Calculated properties

Calculations on a two-dimensional (2D) nanosheet of BiScSTe2 (+2% biaxial strain in its plane) with MACE-MPA-0 (machine-learned potential) yield an energy relative to the unstrained structure of 5.300 meV per atom and an average in-plane stress (tensile positive) of 1.394 N/m. Calculations on Mo2Ru3 (R-3m) (-1% biaxial strain in the (10-10) plane) with GGA-PBE yield a cell volume per atom of 14.5 Å³ per atom.